Calculated properties

| Compound | Case | Method | Remark | ¹¹⁵In isotropic hyperfine coupling constant [MHz] | ¹¹⁵In hyperfine interaction along the principal axis of weakest coupling [MHz] | A_mid(¹¹⁵In) (hyperfine principal value of intermediate magnitude) [MHz] | Largest-magnitude eigenvalue of the In-115 hyperfine matrix [MHz] |
|---|---|---|---|---|---|---|---|
| non-crystalline InGaZnO4 formed by cooling at 3 kelvin per picosecond | In atom (neighbours O at 2.05, 2.10, 2.15, 2.17 and 2.37 Å; nearest metal Ga at 3.03 Å; 4.1 Å from the defect) at an O vacancy holding one H (charge 0; as H on metal; the missing O was bonded to 1 In, 1 Ga and 1 Zn; nearest metals Zn at 1.7 Å, In at 2.0 Å, Ga at 2.4 Å, Ga at 3.4 Å and Ga at 3.6 Å) | r2SCAN | not checked against measurements; a learned potential made the glass; this method's Ga and In couplings were 30 to 70% too small in two measured radicals; the isotropic part lacks core polarization; this form is never the stable one in HSE06 | 52.3 | 51.6 | 51.9 | 53.3 |